{"formula": "WYN3", "sg": "C2/c", "case": "electrons", "xc": "HSE06 + spin-orbit coupling", "peak thermoelectric power factor per relaxation time at 300 K [×10¹⁰ W/(m K² s)]": 15, "peak thermoelectric power factor per relaxation time at 600 K [×10¹⁰ W/(m K² s)]": 22, "peak thermoelectric power factor per relaxation time at 900 K [×10¹⁰ W/(m K² s)]": 26}
{"formula": "HfZrTiPd4As4", "sg": "Pm", "xc": "HSE06 + spin-orbit coupling", "Seebeck coefficient along the maximum-conductivity direction at zero doping and T = 300 K [μV K⁻¹]": 8, "Seebeck coefficient along the maximum-conductivity direction at zero doping and T = 600 K [μV K⁻¹]": 16, "Seebeck coefficient along the maximum-conductivity direction at zero doping and T = 900 K [μV K⁻¹]": 25, "Seebeck coefficient S of the undoped material at 300 K along the axis of second-highest conductivity [μV K⁻¹]": 3, "Seebeck coefficient S of the undoped material at 600 K along the axis of second-highest conductivity [μV K⁻¹]": 0, "Seebeck coefficient S of the undoped material at 900 K along the axis of second-highest conductivity [μV K⁻¹]": 1}
{"formula": "SnCdAg2S4", "sg": "I-42m", "xc": "r²SCAN+rVV10", "Ag-projected ⟨ωph⟩ [cm-1]": 68, "Cd-projected ⟨ωph⟩ [cm-1]": 94, "Sn-projected ⟨ωph⟩ [cm-1]": 142, "S-projected ⟨ωph⟩ [cm-1]": 248}
{"formula": "HfLa2O5", "sg": "C2/c", "xc": "r²SCAN", "remark": "without LO-TO splitting", "highest phonon wavenumber at q = 0 (without LO–TO splitting) [cm-1]": 728}